crystal & system & theory & remark & result \\
\hline
the reaction CH3C* → CH2C* + H* on Si-terminated TaSi2(10-12) & - & RPBE//rev-vdW-DF2 & not checked against measurements & reaction energy E_rxn, non-interacting separate adsorbates 0.33 eV \\
reaction MoCp(CO)2(NO)* + O* → Mo(CO)2(NO)* + cyclo[CH(O)CHCHCHCH]* on Mo(111) & - & RPBE//rev-vdW-DF2 & this method puts whole depositions too far uphill & reaction energy E_rxn, non-interacting separate adsorbates 1.00 eV \\
reaction Al(C2H5)(MeCp)* → Al(C2H5)* + (MeCp)* on Al/Sc-terminated Al3Sc(111) & - & optB88-vdW//rev-vdW-DF2 & this method puts whole depositions too far uphill & reaction energy E_rxn, non-interacting separate adsorbates -0.77 eV \\
bare Cu(111) surface & reaction RuO4 → RuO3* + O* at a full inhibitor layer of benzenethiol (bound by PhSH → C6H5S* + ½ H2; 5.4 per nm²), less one molecule per cell,, 1.48 nm² supercell & optB88-vdW//r2SCAN+rVV10 & not checked against measurements; the inhibitors move aside, over an unknown barrier & energy of the adsorbed products relative to the separated reactants -1.54 eV \\